MgCd3Te4 (I-42m), Gd on Cd's site, site 4d at 0 0.5 0.25, in the growth that favours it most by r2SCAN+rVV10 with HSE06 band edges -> energy of formation for net charge +1 with the electron chemical potential at the VBM -0.03 eV, energy of formation for net charge 0 with the electron chemical potential at the VBM 1.96 eV
hexagonal Ir$_{2}$La$_{3}$NiSn$_{3}$ (P-62m) by r2SCAN meta-GGA -> V$_{zz}$(Ir) 40.7 ×10²¹ V/m², EFG asymmetry parameter η at the Ir site 0.00, unsigned quadrupole coupling constant (QCC) of Ir 803 MHz, highest Ir NQR frequency 401 MHz
monoclinic InIrTi (C2/m) by r2SCAN meta-GGA -> V$_{zz}$(Ir) -30.6 ×10²¹ V/m², EFG asymmetry parameter η at the Ir site 0.18
rhombohedral CoMnN$_{2}$ (R3m) by r2SCAN+SOC -> m$_{orb}$(Mn) for M ∥ c 0.002 μ_B
K2AuAlCl6 (C2), 197Au Mössbauer spectrum by r2SCAN+rVV10 -> nuclear quadrupole splitting of Au -4.49 mm/s, V$_{zz}$(Au) -42.3 ×10²¹ V/m², EFG asymmetry parameter η at the Au site 0.00
α-germanium, Ba on a lattice site by DD-RSH-CAM -> (-1/0) level relative to the valence band maximum 0.25 eV, (-1/0) level's depth below the conduction band minimum 0.43 eV
Rb2MoBr2F4 (I4/mmm) by r2SCAN+SOC -> m$_{orb}$(Mo) for M ∥ c -0.005 μ_B, m$_{orb}$(Br) for M ∥ c 0.002 μ_B, orbital contribution to the Mo magnetic moment with spins oriented along the a axis -0.085 μ_B, orbital contribution to the Br magnetic moment with spins oriented along the a axis 0.002 μ_B
Ag(111) on AlPO4(10−12) (berlinite structure) by r2SCAN+rVV10 (remark: this method failed a lab check: a work of adhesion's change between two substrates) -> reversible work per unit area to separate the interface into two free surfaces 0.35 J/m^2, work of adhesion (capped at twice the metal surface energy) 0.35 J/m^2, wetting angle 135 deg
rhombohedral Bi$_{2}$Se$_{2}$Te (R3m) by r2SCAN+SOC (remark: The undoped crystal's own electrons and holes change the coefficient by 10 μV/K or more up to 10¹⁸ per cm³ at 300 K, up to 10¹⁹ at 600 K and up to 10²⁰ at 900 K, and the second set's often at heavier doping and lower temperature too. Those values, of which some even have their sign reversed, hang on the gap, and on giving electrons and holes the same relaxation time. r2SCAN usually makes a gap too narrow. HSE06 gives these bands a gap of 0.05 eV) -> thermoelectric power of the undoped crystal at 600 K -6 uV/K, thermoelectric power of the undoped crystal at 900 K -6 uV/K
chalcopyrite silver indium ditelluride by MS2 -> theoretical min. direct gap 0.38 eV [measured: smallest direct gap 1.12 eV (300 K, absorption)]
amorphous Ti0.9Sc0.1O1.95 on Ge by r2SCAN meta-GGA (remark: a learned potential made the glass; this method failed its lab check) -> volumetric mass density of the gate dielectric 3.324 g/cm^3, high-frequency dielectric constant of the insulator 4.482
triclinic Ag$_{2}$F$_{7}$Rb$_{2}$ (P-1) by r2SCAN shifted to the HSE06 gap -> refractive index at 589 nm 1.05
monoclinic NiP2 (C2/c), holes by HSE06+SOC -> thermoelectric power at 300 K and a carrier density of 1e+18 cm⁻³ 470 uV/K, thermoelectric power at 300 K and a carrier density of 1e+19 cm⁻³ 277 uV/K, thermoelectric power at 300 K and a carrier density of 1e+20 cm⁻³ 121 uV/K, thermoelectric power at 300 K and a carrier density of 1e+21 cm⁻³ 63 uV/K
tetragonal CrMnRuSi (I-4m2) by r2SCAN meta-GGA -> mean Bader charge on chromium atoms 0.69 e, mean Bader charge on manganese atoms 0.49 e, mean Bader charge on ruthenium atoms -0.83 e, mean Bader charge on silicon atoms -0.35 e
hexagonal In$_{3}$IrMg$_{2}$ (P6$_{3}$/mmc) by r2SCAN meta-GGA -> V$_{zz}$(Ir) -7.86 ×10²¹ V/m², EFG asymmetry parameter η at the Ir site 0.00
Ga$_{2}$AsP(001) contacted by InP$_{3}$ by r2SCAN meta-GGA -> interface energy 0.65 J/m^2